HSE06 gives HfPtSi in Pnma a calculated gap between filled and empty levels of 0.000 eV.
HSE06@PBE gives a neutral oxygen monovacancy (2-fold site) in HfGeSi2O8 in C2 (periodic cell with 24 atoms) a calculated gap between filled and empty levels of 2.012 eV.
SCAN predicts that SnGe7 in Cm has a calculated gap between filled and empty levels of 0.000 eV.
LDA gives a substitutional antimony impurity at the sulfur site (site 4 of 4) in HfZrS2TeSe in Pm (1 of 8 replaced) a calculated gap between filled and empty levels of 0.000 eV.
LDA gives a neutral tellurium monovacancy (site 1 of 5) in ordered Sb2Te2.5Se0.5 in P1 (periodic cell with 30 atoms) a calculated gap between filled and empty levels of 0.186 eV.
r2SCAN+rVV10 predicts that a neutral phosphorus monovacancy in Na3Sc3Ag6As4P2 in P321 (periodic cell with 36 atoms) (remark: doubtful: the moment doesn't fit the electron count, so bands are partly filled on this k-mesh) has a calculated gap between filled and empty levels of 0.000 eV.
PBE predicts that neutral mercury on the tellurium site (site 4 of 5) in Cd4Hg2STe5 in P3m1 (periodic cell with 36 atoms) has a calculated gap between filled and empty levels of 0.000 eV.
PBEsol gives a neutral tin monovacancy (next to 3 Se and 3 Te) in Sn3Se2Te in P-3m1 (periodic cell with 24 atoms) a calculated gap between filled and empty levels of 0.000 eV.
HSE06 gives neutral interstitial carbon in nevskite (BiSe) (periodic cell with 36 atoms) (remark: doubtful: the step to a band edge, which was taken from another method's bands, may not hold here) a calculated gap between filled and empty levels of 0.000 eV.
PBEsol predicts that a neutral O vacancy (4-fold site) in β-Mn2V2O7 in C2/m (33-atom cell) has a calculated gap between filled and empty levels of 0.000 eV.
PBE+D3(BJ) predicts that a neutral molybdenum monovacancy (next to 3 S and 3 Se) in ordered MoS1.5Se0.5 in Pmn2_1 (periodic cell with 24 atoms) has a calculated gap between filled and empty levels of 0.020 eV.
LDA predicts that neutral interstitial hydrogen in GeSb2Se2Te2 in R3m (periodic cell with 28 atoms) has a calculated gap between filled and empty levels of 0.000 eV.